With PET-OMat-S+D3(BJ) (machine-learned potential), we obtain for In4Se3S [R3m, no. 160] a shear modulus (Hill average) of 12.61 GPa, a Young's modulus (Hill average) of 32.42 GPa, an elastic constant C11 of 63.28 GPa, an elastic constant C12 of 18.61 GPa, an elastic constant C13 of 11.56 GPa and an elastic constant C33 of 32.01 GPa.

With DFT-PBE, we obtain for LaScAl2O6 [P-3m1, no. 164] a mean electron mass of 0.41 electron masses.

With rigid-ion Morse (force field), we obtain for CoNiTi2O6 [R3, no. 146] a lowest optical phonon at the zone centre (negative if imaginary) of 153.2 cm⁻¹.

Calculations on HfZr3O8 [I-42m, no. 121] with DFT-PBE yield a calculated band gap of 4.16 eV.